Ti3Fe2Si3(10-10) slab [P63/mcm, no. 193] by r²SCAN -> work function 5.1 eV
ordered Zr0.25Ti0.75N(01-18) slab [R-3m, no. 166] by r²SCAN -> work function 2.6 eV
MnPt5(131) slab [Cmmm, no. 65] by r²SCAN -> work function 5.3 eV
CaAl2Si2(0001) slab [P-3m1, no. 164] by r²SCAN -> work function 4.4 eV
Ta2Nb [Fmmm], (113) surface by r²SCAN -> work function 4.8 eV
Ti5Ru6Al [Immm], (100) surface by r²SCAN -> work function 4.5 eV
Zr2VAl3(11-20) slab [R-3m, no. 166] by GGA-PBEsol -> work function 4.2 eV
Sr2ReN3(010) slab [C2/c, no. 15] by r²SCAN -> work function 2.2 eV
Co3In2O8(111) slab [C2/m, no. 12] by r²SCAN -> work function 6.1 eV
delta′-niobium(III) nitride(10-11) slab by GGA-PBEsol -> work function 3.9 eV [expt.: NbN (phase not stated): work function = 3.92 eV]
HfCrSi [Pnma], (112) surface by r²SCAN -> work function 4.3 eV
ThHg2(20-23) slab [P63/mmc, no. 194] by r²SCAN -> work function 3.7 eV